{"compound": "a-In-Ga-O (cation ratio In:Ga = 1:5)", "system": "Ga atom (bonded to 5 O; 3.07 Å from the defect) at an O vacancy (charge 0; the missing O was bonded to 1 In and 2 Ga; nearest metals In at 1.8 Å, Ga at 1.8 Å, Ga at 3.0 Å, Ga at 3.1 Å and Ga at 3.5 Å)", "method": "HSE06 on r2SCAN geometries", "remark": "such values missed their lab check; a learned potential made the glass", "C_Q(⁷¹Ga) [MHz]": -23.2}